Formula & System & Theory & Remark & Result \\
\hline
rock salt magnesium oxide & F$_{\mathrm{O}}$-N$_{\mathrm{O}}$, global-minimum configuration found for each charge state & r²SCAN & the pair may not be bound; the supercell may bias an open shell's anisotropy; not checked against measurements & lowest (most negative or least positive) strain derivative of the formation energy among defect orientations, (001) biaxial tension, charge state +2, Fermi level at the valence band maximum -115 meV/%; max. slope of formation energy vs. (001) biaxial tensile strain across orientational variants of the defect, q = +2, E$_F$ = VBM -97 meV/%; lowest slope of formation energy vs. tensile strain among defect orientations, uniaxial stress along [110], charge +2, Fermi level at the valence band maximum -73 meV/%; strain coefficient of the formation energy (tension positive) for uniaxial loading along [110] with free lateral relaxation, most positive over orientations, charge +2, Fermi level at E$_V$ -19 meV/% \\
fourth transition state in the aqueous cleavage of the Si-O bond of SiF3-OSiH3 (a cluster model of SiO2) by F⁻ with NH4⁺ & 3 further explicit waters, etchant at 1 mol/L, its parts already together, associative path; at this point: Si-O breaks & ωB97M-V/SMD//B3LYP-D4 & - & Si-O Wiberg bond order (bond to the leaving group) 0.08; IAO atomic charge at the Si centre 2.03 e; IAO atomic charge on the departing O atom -0.90 e \\
the aqueous cleavage of the Si-H bond of SiH(SiH3)2-H (a cluster model of silicon) by H2F3⁻ & 3 further explicit waters, etchant at 1 mol/L, associative path & LC-ωPBE-D3(BJ)/SMD//B3LYP-D4 & this method missed its lab check; the change with temperature is unreliable & log10 of the reaction rate per bond in 1/s from the Eyring equation at 80 °C with 1 M etchant -0.9 \\
gas-phase reaction MoOF2 → MoF2 + O & - & RPBE//PBE0-D3(BJ) & not checked against measurements & molar reaction enthalpy at 298 K 684.6 kJ mol⁻¹ \\
amorphous Al$_2$O$_3$ surface bearing 7.2 OH groups per nm² & reaction O-H* + AlMe2(OiPr) → O-AlMe2* + iPrOH (AlMe2(OiPr) = isopropoxodimethylaluminium), 1.11 nm² periodic slab, gas held at 10 Pa & transition-state theory on rev-vdW-DF2//r²SCAN+rVV10 & this method missed its lab check on sticking probabilities; an unconfirmed saddle; includes a surface proton's move; one patch of a glass that a learned potential made; the slab has a lower form; with estimated vibrations & log10 of net reaction events per site per second at 150 °C, disregarding competing reactions 4.4; log10 of net reaction events per site per second at 250 °C, disregarding competing reactions 4.3; log10 of net reaction events per site per second at 350 °C, disregarding competing reactions 4.3; log10 of net reaction events per site per second at 450 °C, disregarding competing reactions 4.3 \\
gas-phase reaction Ga(allyl)3 → Ga(allyl)2 + allyl & - & r²SCAN-D4//PBE0-D3(BJ) & not checked against measurements & DH_298 (bond dissociation enthalpy) 205.8 kJ mol⁻¹ \\
a-In–Ga–Zn–O with cation ratio In:Ga:Zn = 2:1:1 & O atom (bonded to 2 In and 1 Ga; 3.71 Å from the defect) at interstitial H (charge +1; as a hydroxyl; nearest metals Zn at 2.3 Å, Zn at 2.3 Å, In at 2.6 Å, Ga at 2.8 Å and In at 3.0 Å) & r²SCAN & such values missed their lab check; a learned potential made the glass & oxygen-17 quadrupolar coupling C_Q 4.91 MHz; EFG asymmetry parameter η 0.23 \\
AlHF on Al-terminated RuAl(100) & - & optB88-vdW//rev-vdW-DF2 & the same calculation in rev-vdW-DF2 missed its lab check & formation energy with respect to solid Al and gas-phase HF -2.31 eV \\